First-principles data

crystal	symmetry	system	functional	remark	result
NbHf₄TiC₆	P3m1	substitutional O on the C site (site 1 of 6), substitution level 1/24	DFT (r2SCAN)	-	density of states within about 0.4 eV of the Fermi level 0.186 states/eV per atom
AlIr₃V₂	P4/mmm	substitutional In on the Al site, substitution level 1/4	BEEF-vdW	-	density of states within about 0.4 eV of the Fermi level 0.855 states/eV per atom
Mo₂NbVO₁₀	P4mm	neutral interstitial C, 28-atom simulation cell	DFT-LDA	-	density of states within about 0.4 eV of the Fermi level 0.259 states/eV per atom; spin polarisation near the Fermi level 1.17 %; net spin moment of the cell 1.145 μB; largest spin moment on one atom 0.556 μB
PdSrSi₃	Fmm2	-	MS-PBEl	-	density of states within about 0.4 eV of the Fermi level 0.308 states/eV per atom
Ga₂Au₈Sb	C2/m	-	PBEsol+D3(BJ)	doubtful: the k-mesh, or the interpolation on it, may be too coarse	density of states within about 0.4 eV of the Fermi level 0.305 states/eV per atom
ZnAu₃Y₄	P4/mmm	-	optB86b-vdW	-	density of states within about 0.4 eV of the Fermi level 0.747 states/eV per atom
GaRh₅Mg₂B₂	P4/mbm	substitutional Al on the B site, substitution level 1/8	DFT (PBEsol)	-	density of states within about 0.4 eV of the Fermi level 0.296 states/eV per atom
La3Cu4Al4	I-42m	Ag substituting for Cu, 1 in 12	hybrid DFT (HSE06)	-	density of states within about 0.4 eV of the Fermi level 0.439 states/eV per atom
Pd₅Fe₃	P4/mmm	substitutional Cu on the Fe site (site 1 of 2), with 8.33% copper	DFT (r2SCAN)	-	density of states within about 0.4 eV of the Fermi level 0.641 states/eV per atom; spin polarisation near the Fermi level -55.85 %; net spin moment of the cell 41.41 μB; largest spin moment on one atom 3.362 μB
ZnRhSb	F4̄3m	neutral vacant Sb site, 24-atom simulation cell	optB88-vdW	-	density of states within about 0.4 eV of the Fermi level 0.534 states/eV per atom
Sb6TeSe3	Pm	-	DFT (r2SCAN)	-	density of states within about 0.4 eV of the Fermi level 0.398 states/eV per atom; energy of mixing from Sb3Te2 and Sb3Se2 in the R-3m structure 2.627 meV/atom
AlZnCuPd	P4mm	-	HISS	-	density of states within about 0.4 eV of the Fermi level 0.205 states/eV per atom